Calculated properties

indium gallium zinc oxide [R3m, no. 160], Mg at an interstitial site, ordered model, charge +2, no free-carrier scattering, averaged over directions / r²SCAN + T-matrix and Boltzmann transport (remark: this method missed its lab check on dopants that give free carriers; the defect's scattering is probably a little low; the real, disordered material conducts heat much less well) / lattice thermal conductivity at room temperature for a defect concentration of 1 × 10¹⁷ cm⁻³ 24.8 W m-1 K-1 / lattice thermal conductivity at room temperature for a defect concentration of 1 × 10¹⁸ cm⁻³ 24.7 W m-1 K-1 / lattice thermal conductivity at room temperature for a defect concentration of 1 × 10¹⁹ cm⁻³ 23.8 W m-1 K-1 / lattice thermal conductivity at room temperature for a defect concentration of 1 × 10²⁰ cm⁻³ 19.5 W m-1 K-1 / phonon thermal conductivity at room temperature and a defect density of 1 × 10²¹ cm⁻³ 11.6 W m-1 K-1
α-aluminum oxide [R-3c, no. 167], substitutional As on the O site, charge -1, no free-carrier scattering, 1e20 defects/cm³, averaged over directions / HSE06 (partly with r²SCAN force constants) + T-matrix and Boltzmann transport (remark: the same calculation in r2SCAN missed its lab check on dopants that give free carriers) / lattice thermal conductivity at room temperature with defect scattering from the mass difference only 31.4 W m-1 K-1
beta-silicon nitride, substitutional Y on the Si site, charge -1, no free-carrier scattering, 1e20 defects/cm³, averaged over directions / PBEsol (partly with r²SCAN force constants) + T-matrix and Boltzmann transport (remark: the same calculation in r2SCAN missed its lab check on dopants that give free carriers; the defect's scattering is probably a little low; this method makes the pure crystal's conductivity far too high) / κ_lat at room temperature with the defect modeled as a pure force-constant perturbation 59.2 W m-1 K-1
4H-SiC [P63mc], interstitial F, 4H polytype, charge -1, no free-carrier scattering, 1e20 defects/cm³ / HSE06 (partly with r²SCAN force constants) + T-matrix and Boltzmann transport (remark: the same calculation in r2SCAN missed its lab check on dopants that give free carriers; the defect's scattering is probably a little low; from a small supercell, whose images affect the defect strongly) / κ_lat perpendicular to c at room temperature 335 W m-1 K-1 / phonon thermal conductivity parallel to the c-axis at room temperature 287 W m-1 K-1
MgO [Fm-3m], B on Mg's site, charge +1, B relaxed off the site, no free-carrier scattering, 1e20 defects/cm³ / r²SCAN + T-matrix and Boltzmann transport (remark: this method missed its lab check on dopants that give free carriers; the defect's scattering is probably a little low) / κ_lat at room temperature with the defect modeled as a pure force-constant perturbation 39.6 W m-1 K-1
3C-gallium phosphide, substitutional Sb on the P site, neutral, 1e20 defects/cm³ / r²SCAN + T-matrix and Boltzmann transport (remark: this method missed its lab check) / lattice thermal conductivity at room temperature with defect scattering from the mass difference only 45.4 W m-1 K-1 / κ_lat at room temperature with the defect modeled as a pure force-constant perturbation 84.7 W m-1 K-1
carbon [Fd-3m, no. 227], Li substitutional, charge +1, 2 unpaired electrons, Li relaxed off the site, no free-carrier scattering, 1e20 defects/cm³ / r²SCAN + T-matrix and Boltzmann transport (remark: this method missed its lab check on dopants that give free carriers; leaves out scattering by the defect's spin or reorientation; rough, as an atom is too loosely held to be harmonic) / lattice contribution to thermal conductivity at room temperature including boundary scattering with L_b = 20 nm 61.1 W m-1 K-1 / lattice contribution to thermal conductivity at room temperature including boundary scattering with L_b = 100 nm 158 W m-1 K-1 / lattice contribution to thermal conductivity at room temperature including boundary scattering with L_b = 1000 nm 316 W m-1 K-1
diamond cubic Si [Fd-3m], Sb on Si's site, charge +1, no free-carrier scattering, 1e20 defects/cm³ / HSE06 (partly with r²SCAN force constants) + T-matrix and Boltzmann transport (remark: the same calculation in r2SCAN missed its lab check on dopants that give free carriers) / lattice thermal conductivity at room temperature with defect scattering from the mass difference only 79.0 W m-1 K-1 / κ_lat at room temperature with the defect modeled as a pure force-constant perturbation 161 W m-1 K-1